Computed values

vanadium mononitride (VN) [P6̄m2], Mo impurity, rich limits from the elemental reference phases or the onset of spontaneous vacancy formation, neglecting secondary compound phases by RPBE on r2SCAN geometries (remark: the same calculation in r2SCAN missed its lab check) → equilibrium activation energy for diffusion by the V vacancy mechanism, relative to its most stable site (V-rich limit) 6.42 eV, activation energy for V-vacancy-mediated diffusion at equilibrium under N-rich conditions, referenced to the most stable site 4.48 eV
Ge(110) with one F on each top Ge atom, etch step (*Ge)GeF3 + H(g) → *Ge• + GeHF3(g) (H• breaking the last Ge-Ge back bond; once the site has reacted with 2 F2), surface area of 1.36 nm² per cell by r2SCAN+rVV10 (remark: other bonds change too) → difference in zero-point vibrational energy between the separated products and the separated reactants 0.18 eV
amorphous gallium zinc oxide with an atomic Ga:Zn ratio of 2:1, Ga atom (bonded to 4 O at 1.81 to 1.86 Å), defect-free, melt-quenched sample 7 by HSE06 on r2SCAN geometries (remark: such values missed their lab check; a learned potential made the glass; the sign means little, as η is near 1) → ⁷¹Ga NMR quadrupolar coupling parameter C_Q -11.0 MHz
HfO₂/Si(001) stack, Si dangling bond (backed by two Si and one O) with P in place of the Si (charge -2; 0.4 Å into the Si from the interface; nearest its centre are P at 0.0 Å, Si at 2.2 Å and Si at 2.2 Å) in a stack by PBEsol on HSE06 geometries (remark: atoms' shifts narrowly missed their lab check; one small model of the interface; includes a wider rearrangement of the stack) → defect-induced Si 2p core-level binding energy shift (initial-state approximation, single atom at 3.7 Å from the defect centre, higher-valued of 2 groups there) -0.22 eV, change in initial-state O 1s binding energy caused by the defect at one atom 3.7 Å from its centre -0.16 eV, change in initial-state Si 2p binding energy caused by the defect at one atom 3.8 Å from its centre -0.16 eV, change in initial-state O 1s binding energy caused by the defect at one atom 3.8 Å from its centre -0.23 eV, initial-state contribution to the defect-induced O 1s binding-energy shift ΔE_B of an individual atom 3.9 Å from the defect center (algebraically lower of 2 distinct shifts at that distance) -0.20 eV, defect-induced O 1s core-level binding energy shift (initial-state approximation, single atom at 3.9 Å from the defect centre, higher-valued of 2 groups there) -0.07 eV
gaseous Mo((CH3)3CNH)I3 by ωB97M-V//ωB97X-D3(BJ) (remark: the singlet is spin-contaminated, so the true gap may be twice this) → singlet energy relative to the triplet 32.8 kJ/mol
disilicon dinitride oxide (Si₂N₂O) [Cmc2₁], N-on-O antisite defect next to Al replacing Si, minimum-energy configuration at every charge state by DD-r2SCAN (remark: the supercell may bias an open shell's anisotropy; not checked against measurements) → dE_f/dε for biaxial strain in the (001) plane, tension positive, q = 0 -165 meV/%, formation energy change per unit tensile strain under [100] uniaxial stress, defect charge 0 -54 meV/%
ordered AlSb₀.₁₂₅As₀.₈₇₅ [F4̄3m], Cu replacing Al, ordered alloy, 16e site, 3 As + 1 Sb neighbours at a mean 2.49 Å by r2SCAN with HSE06 band edges + a polaron self-interaction correction (remark: this method missed its lab check on levels) → ZPL energy for electron capture by the -1 charge state 0.23 eV, relaxation energy for electron capture in charge state -1 0.11 eV, mean phonon energy ħω for electron capture at q = -1 37 meV, Huang–Rhys factor S (lower bound, electron capture, q = -1) 3.0, classical NMP barrier (e⁻ capture, initial charge state -1) 0.03 eV
Si₂Cl₆* → SiCl₂SiCl₃* + Cl* on Si-terminated C54-TiSi₂(111) with preadsorbed N(CH₃)₂ at 3.7 nm⁻², in-plane cell area 1.36 nm² by harmonic transition-state theory on rev-vdW-DF2 (remark: this method missed its lab check on clean surfaces' barriers; the barrier may be too low, as DFT didn't follow the whole path; may be too fast, as any rise to the separated fragments isn't counted) → log10(k_1/s⁻¹), forward step, T = 200 °C 4.6, log10(k_1/s⁻¹), forward step, T = 300 °C 6.2, log10(k_1/s⁻¹), forward step, T = 400 °C 7.3, log10 of the unblocked reaction probability per gas-surface encounter at 300 °C (no blocking by the layer) -7.0
amorphous InGaZnO4 of low density (5.24 g/cm³), O atom (bonded to 3 In and 1 Zn; to 2 In and 2 Zn without the defect; 2.54 Å from the defect) at an O vacancy with one H 4.2 Å away (charge -1; as H on metal; the missing O was bonded to 2 In and 1 Zn; the metals nearest to the vacant site are In at 1.6 Å, In at 1.8 Å, Zn at 2.2 Å, Zn at 2.6 Å and In at 3.4 Å) by LAK on r2SCAN geometries (remark: such values missed their lab check; a learned potential made the glass; metals trap two of the electrons, and in HSE06 such forms are almost never as stable as charge +1) → ¹⁷O C_Q 1.77 MHz
a-InGaZnO (In:Ga:Zn = 1:1:2), O atom (of a hydroxyl; neighbours Zn at 1.96 Å (which has 4 O), Zn at 2.00 Å (5 O), In at 2.29 Å (6 O); H at 1.020 Å; 1.02 Å from the defect) at interstitial H (charge +1; as a hydroxyl; nearest metals Zn at 2.4 Å, Zn at 2.4 Å, Zn at 2.5 Å, In at 2.7 Å and Zn at 2.8 Å), 1 eV line broadening, absolute energy scale set by the measured peak of ZnO by r2SCAN with a full core hole (remark: such values missed their lab check; a learned potential made the glass; includes a lasting rearrangement of the glass) → leading-edge position of the O K-edge XAS at σ_abs = 0.25 Mb 533.26 eV, O K-edge XAS centroid (528–548 eV) 539.71 eV, X-ray absorption peak energy E_p (O K edge, 1st of 2 peaks) 535.4 eV, O K-edge NEXAFS peak energy (2nd peak out of 2) 540.0 eV
organosilica glass (SiCOH) with equimolar CH3 and Si (model composition Si₂₂C₂₂O₃₃H₆₆), reaction Si-O + CH3OH → Si-OCH3 + H-O of one molecule with one Si-O bond, single typical site: bond length 1.63 Å, Si under attack with 3 O and 1 C neighbors, departing O with 2 Si neighbors and a bond angle of 130° by rev-vdW-DF2 on r2SCAN+rVV10 geometries (remark: the same calculation in r2SCAN+rVV10 missed its lab check on reaction energies; the glass is a bond-switching model) → reaction energy ΔE referenced to the isolated molecule and the bare glass, negative if favorable 0.16 eV
(0001)-oriented α-Al₂O₃ with a hydroxylated surface (15.3 bridging OH sites/nm²), band of the rock of CH3 bonded to Si (mixed with the bend of OH bonded to two Al; the 2nd highest in wavenumber of 3 such; 2 modes per cell) at the reacting site after the step O-H* + O-SiMe2(NMe2)* → (O)2SiMe2* + HNMe2 (earlier: SiMe2(NMe2)2 binds at O-H and loses NMe2 as HNMe2), in-plane cell area of 1.4 nm² by DFT (PBEsol) (remark: such values missed their lab check in r2SCAN+rVV10; the product may have lower forms) → harmonic freq. (intensity-weighted avg.) 767 1/cm
a-GeSe₂, reaction Ge-Se + HBr → Ge-Br + H-Se of one molecule with one Ge-Se bond, one bond chosen as representative, 2.36 Å long, coordination 4 Se at the attacked Ge and 2 Ge at the leaving Se, angle at that Se 102° by rev-vdW-DF2 on r2SCAN+rVV10 geometries (remark: not checked against measurements; a learned potential made the glass) → initial-state energy (molecule next to the bond) referenced to the free gas and the bare glass 0.53 eV
α-cristobalite SiO2(101) with 4.9 Cl per nm², etch step (*O)3SiCl + HF(g) + HF(g) → (*O)2SiClF + *OH + HF(g) (HF breaking the Si-O back bond, with a second HF as the proton's relay), 1.63 nm² cell by transition-state theory on HSE06-D3(BJ)//r2SCAN+rVV10 with a ωB97M-V cluster correction (remark: r2SCAN+rVV10 missed its lab check on barriers; the products lie above the transition state; this method's largest rise lies between other states) → log10 of the rate constant in s⁻¹ for passage from the adsorbed state through the TS at 25 °C -5.1, log10 of the rate constant in s⁻¹ for passage from the adsorbed state through the TS at 250 °C 2.0, log10 of the rate constant in s⁻¹ for passage from the adsorbed state through the TS at 600 °C 5.8
Nb4N3 [I4/mmm], Mo migration by the vacancy mechanism, on Nb's site, paired with a vacancy of Nb by DFT (r2SCAN) → Bader charge on Mo in the most stable configuration 0.85 e, magnetic moment of the molybdenum atom in the minimum-energy configuration 0 μB, relaxation volume Ω_rel of the lowest-energy state -5.7 Å3, shortest Mo-N distance in the lowest-energy state 2.13 Å
HfB2 [P6/mmm], Os on Hf's site by PBEsol on r2SCAN geometries (remark: not checked against measurements; may not be converged with the cell's size) → dissolution energy of Os with elemental bulk Os and Hf as reference states 5.32 eV
Al₃Ni₂ [P3̄m1], vacancy-assisted Ta migration, substituting for Al, as a complex with a vacant Al site by optB86b-vdW on r2SCAN geometries (remark: the same calculation in r2SCAN missed its lab check) → E_a for diffusion at constant c_v 0.59 eV
(Sc, P) co-doped anatase TiO₂ (1 Sc_Ti + 1 P_Ti in 16 f.u.), most stable of the configurations tested, unstressed, P1 space group by DD-PBE0 on r2SCAN+rVV10 geometries (remark: not checked against measurements) → theoretical electronic band gap 3.60 eV
elementary step BH₃* + Cl* ⟶ BH₂* + HCl* on Cl-precovered Rh(211) at 5.6 Cl per nm², in-plane cell area 1.07 nm² by r2SCAN+rVV10//rev-vdW-DF2 (remark: the same calculation in rev-vdW-DF2 missed its lab check on clean surfaces' barriers; the layer rearranges into a higher form than its reference, and a lower one may exist; the slab's lower magnetic state isn't used) → activation energy E_a (reference: reactants adsorbed separately) 1.03 eV, reverse activation barrier from the separately adsorbed products 0.82 eV
amorphous SiO₂ sandwiched between W(110) electrodes with 1.8 additional O atoms/nm², interstitial O (1.2 Å outside the electrode's outer plane; nearest its centre are O at 0.0 Å, W at 2.0 Å and W at 2.1 Å) in a stack by PBEsol on r2SCAN geometries (remark: atoms' shifts narrowly missed their lab check; one small model of the interface; the stack has a lower, rebuilt form) → change in initial-state W 4f binding energy caused by the defect at one atom 3.5 Å from its centre 0.01 eV, change in initial-state W 4f binding energy caused by the defect at one atom 3.6 Å from its centre -0.09 eV, change in initial-state W 4f binding energy caused by the defect at one atom 3.7 Å from its centre -0.01 eV
pyridine adsorbed on fluorinated anatase TiO2(001), with 4.7 terminal F per nm², coverage 0.78 per nm², intact by HSE06-D3//r2SCAN+rVV10 (remark: not checked against measurements; the real surface's reconstruction is left out) → adsorption energy (negative if bound) -1.32 eV
α-arsenic selenide, interstitial Cr by DD-RSH-CAM (remark: a lower state may be missing; less sure for a partly filled d or f shell; the guest may have taken a host atom's site; this method missed its lab check) → transition level (2-/+) above E_v 1.59 eV, transition level (2-/+) below E_c 0.57 eV
dissociation step *CHCHCCCH → *C₂H₂ + *CHCC on the (110) facet of CoSi₂ terminated by both Co and Si by rev-vdW-DF2 (remark: this method missed its lab check; the surface itself rearranges) → activation energy (E_a) relative to the adsorbed reactant state 1.52 eV
gallium(III) arsenide (GaAs), Nb replacing Ga, net magnetization 1 μB (q = +1), 2 μB (q = 0) by DFT (r2SCAN) (remark: such values missed their lab check) → Franck–Condon energy E_FC in final charge state +1, from the ground-state geometry of initial charge state 0 0.09 eV, S (q = +1, from the q = 0 geometry) 4.2, effective phonon energy ħΩ in charge state +1, along the +1/0 configuration coordinate 20 meV, Franck–Condon energy E_FC in final charge state 0, from the ground-state geometry of initial charge state +1 0.09 eV, S (q = 0, from the q = +1 geometry) 4.2, effective phonon energy ħΩ in charge state 0, along the +1/0 configuration coordinate 21 meV